Computed values

crystal; symmetry; functional; ΔE_H* (r2SCAN) [eV]; ΔE_N* (r2SCAN) [eV]; E_ads(H) − E_ads(N) (r2SCAN) [eV]
(101) V4ZnGe3 surface; I4/mcm; r²SCAN; -0.65; -1.49; 0.83